First-principles data

Formula	System	Functional	Remark	Result
gaseous TaCl2(NH2)	name: amidodichlorotantalum	binary-encounter-Bethe (BEB) theory on G0W0 levels//ωB97X-D3(BJ)	not checked against measurements; a ground state's spin is unsure; spin-contaminated	total electron impact ionisation cross-section at 8 eV 0.212 Å²; total electron impact ionisation cross-section at 10 eV 0.796 Å²; total electron impact ionisation cross-section at 12 eV 1.41 Å²; total electron impact ionisation cross-section at 15 eV 3.54 Å²; total electron impact ionisation cross-section at 20 eV 7.16 Å²; total electron impact ionisation cross-section at 30 eV 11.6 Å²
gaseous Ir(dmae)2	name: bis(2-dimethylaminoethoxo)iridium	binary-encounter-Bethe (BEB) theory on G0W0 levels//ωB97X-D3(BJ)	not checked against measurements	total electron impact ionisation cross-section at 8 eV 1.09 Å²; total electron impact ionisation cross-section at 10 eV 2.91 Å²; total electron impact ionisation cross-section at 12 eV 5.23 Å²; total electron impact ionisation cross-section at 15 eV 9.62 Å²; total electron impact ionisation cross-section at 20 eV 18.4 Å²; total electron impact ionisation cross-section at 30 eV 30.8 Å²
gaseous Cu(acac)(NH3)	name: (acetylacetonato)(ammine)copper	binary-encounter-Bethe (BEB) theory on G0W0 levels//ωB97X-D3(BJ)	not checked against measurements	total electron impact ionisation cross-section at 8 eV 0.116 Å²; total electron impact ionisation cross-section at 10 eV 0.843 Å²; total electron impact ionisation cross-section at 12 eV 1.86 Å²; total electron impact ionisation cross-section at 15 eV 4.06 Å²; total electron impact ionisation cross-section at 20 eV 8.79 Å²; total electron impact ionisation cross-section at 30 eV 15.9 Å²
gaseous Ru(acac)2(CO)	name: bis(acetylacetonato)(carbonyl)ruthenium	binary-encounter-Bethe (BEB) theory on Hartree-Fock orbitals with an ωB97M-V threshold	not checked against measurements	total electron impact ionisation cross-section at 8 eV 0.102 Å²
gaseous Si(nPr)(OMe)2	name: dimethoxo(propyl)silicon	binary-encounter-Bethe (BEB) theory on G0W0 levels//ωB97X-D3(BJ)	not checked against measurements	total electron impact ionisation cross-section at 8 eV 0.0643 Å²; total electron impact ionisation cross-section at 10 eV 0.338 Å²; total electron impact ionisation cross-section at 12 eV 0.816 Å²; total electron impact ionisation cross-section at 15 eV 2.84 Å²; total electron impact ionisation cross-section at 20 eV 7.54 Å²; total electron impact ionisation cross-section at 30 eV 14.6 Å²
gaseous P(OMe)2	name: dimethoxophosphorus	binary-encounter-Bethe (BEB) theory on G0W0 levels//ωB97X-D3(BJ)	not checked against measurements	total electron impact ionisation cross-section at 8 eV 0.0310 Å²; total electron impact ionisation cross-section at 10 eV 0.291 Å²; total electron impact ionisation cross-section at 12 eV 0.692 Å²; total electron impact ionisation cross-section at 15 eV 1.83 Å²; total electron impact ionisation cross-section at 20 eV 4.37 Å²; total electron impact ionisation cross-section at 30 eV 8.40 Å²
gaseous Zn(MeCp)	name: (methylcyclopentadienyl)zinc	binary-encounter-Bethe (BEB) theory on G0W0 levels//ωB97X-D3(BJ)	not checked against measurements	total electron impact ionisation cross-section at 8 eV 0.0490 Å²; total electron impact ionisation cross-section at 10 eV 0.973 Å²; total electron impact ionisation cross-section at 12 eV 1.99 Å²; total electron impact ionisation cross-section at 15 eV 3.89 Å²; total electron impact ionisation cross-section at 20 eV 7.57 Å²; total electron impact ionisation cross-section at 30 eV 12.9 Å²
gaseous Hf(NH2)2(NMe2)	name: diamido(dimethylamido)hafnium	binary-encounter-Bethe (BEB) theory on G0W0 levels//ωB97X-D3(BJ)	not checked against measurements	total electron impact ionisation cross-section at 8 eV 0.755 Å²; total electron impact ionisation cross-section at 10 eV 1.69 Å²; total electron impact ionisation cross-section at 12 eV 3.05 Å²; total electron impact ionisation cross-section at 15 eV 5.37 Å²; total electron impact ionisation cross-section at 20 eV 9.69 Å²; total electron impact ionisation cross-section at 30 eV 15.4 Å²
gaseous Rh(NMe2)2	name: bis(dimethylamido)rhodium	binary-encounter-Bethe (BEB) theory on Hartree-Fock orbitals with an ωB97M-V threshold	not checked against measurements; its ionization threshold is unsure	total electron impact ionisation cross-section at 8 eV 0.173 Å²; total electron impact ionisation cross-section at 10 eV 0.698 Å²; total electron impact ionisation cross-section at 12 eV 1.54 Å²